Calculated properties

Formula; Space group; System; Method; Remark; N(E) within ~0.2 eV of EF [states/eV per atom]
tetragonal Au3InSb2 (gold indium antimonide); I4/mmm, tetragonal; -; MS-B86bl; -; 0.414
triclinic niobium(IV) oxide(010); P-1, triclinic; 8.6 Å film; vdW-DF2; -; 0.197
WRu3; I4/mmm; (100) surface, 7.6 Å film; GGA-PBEsol; -; 1.234
PtBi2; Pnnm; -; r²SCAN; doubtful; 0.357
orthorhombic Sr-Mg-In compound SrMg5In6(010); Cmmm, orthorhombic; 14.2 Å film; r²SCAN; doubtful; 0.428
Ta-Mn-Ru compound Ta3MnRu2; -; (110) slab, about 9 Å thick, with Fe for the outermost Mn; TASK; doubtful; 0.623
orthorhombic Zr-Ni-In compound Zr2Ni2In(110); Cmmm, orthorhombic; 7.5 Å film; HSE; -; 0.705
orthorhombic Ta-Al compound Ta2Al3(100); Fdd2, orthorhombic; 9.1 Å film; GGA-PBEsol; -; 0.409